DFT results

MoNi3 (space group Pmmn), -1.2% biaxial strain in the (010) plane / r2SCAN / electronic DOS in a window of about ±0.2 eV centered on the Fermi energy 0.813 states/eV per atom / E$_{strained}$ − E$_{unstrained}$ 5.029 meV atom⁻¹ / avg. in-plane stress (+ = tension) -5.765 GPa
Ba2HfFeO6 (space group Fm-3m) / PBEsol+SOC / electronic DOS in a window of about ±0.2 eV centered on the Fermi energy 0.400 states/eV per atom / highest spin magnetic moment among all atomic sites 1.648 μB / maximum magnitude of the site-projected orbital moment 0.053 μB
2H-vanadium(IV) sulfide / rev-vdW-DF2 / electronic DOS in a window of about ±0.2 eV centered on the Fermi energy 0.561 states/eV per atom / near-E$_F$ spin polarization -34.88 % / modulus of rigidity (Hill average) 28.97 GPa / E$_{Hill}$ 72.98 GPa / highest spin magnetic moment among all atomic sites 0.701 μB / total energy relative to the octahedrally coordinated 1T polytype -2.87 meV atom⁻¹
A15 IrCr$_3$, under 10 GPa / optB88-vdW / electronic DOS in a window of about ±0.2 eV centered on the Fermi energy 1.434 states/eV per atom